Simulation summary

* Ge6SiC3 [Cm]: DFT (LDA) volume per atom 15.0 Å^3/atom
* Bi4Sb4Se7STe4, ultrathin sheet: SevenNet-l3i5+D3(BJ) (machine-learned potential) (remark: doubtful: the cell and its end members may not have kept one structure) mixing energy relative to isostructural BiSbSe2Te and BiSbS2Te sheets 1.116 meV/atom
* NaBiSSe [Pmn21]: DFT-PBEsol electron effective mass m* 0.30 m₀
* zinc-blende GaBi [F-43m], (110) surface, 9.0 Å film: DFT-r2SCAN conduction band minimum below the vacuum level 3.92 eV
* CrF2 (010) surface [P21/c], 4.6 Å film: DFT-HSE06 maximum local spin moment 3.758 μ_B
* α-Zr (0001) surface, 7.7 Å film: optB88-vdW (remark: doubtful: it includes the strain energy of another functional's geometry) surface energy σ 1.81 J/m^2 [experiment: Zr (α (hcp), P63/mmc): mean surface energy 1.9 J/m²]
* NbW2S3Se3 [Cm]: PBE+D3(BJ) volume per atom 18.9 Å^3/atom
* Ge [P-3m1], gallium substitutional, 1 in 36: DFT-PBEsol lattice constant a 4.002 Å, lattice constant c 6.598 Å, mean dopant-site bond length (CN = 4) 2.439 Å, atomic volume change ΔΩ/Ω0 -0.806 %
* Al3As2P [Cmc21]: DFT-HSE06 calculated Eg 2.50 eV
* Ta (110) surface [Im-3m], 11.6 Å film: DFT-PBEsol electronic DOS in a window of about ±0.2 eV centered on the Fermi energy 1.327 states/eV per atom
* ScZrGa2Ge2 [Amm2], neutral scandium vacancy defect, 36-atom cell: DFT-r2SCAN electronic DOS in a window of about ±0.4 eV centered on the Fermi energy 0.416 states/eV per atom
* TiIrO4 [P-421m], neutral Ir vacancy, 24-atom cell, from the pure elements: LAK (remark: doubtful: it includes the strain energy of another functional's geometry) formation energy E_f 4.76 eV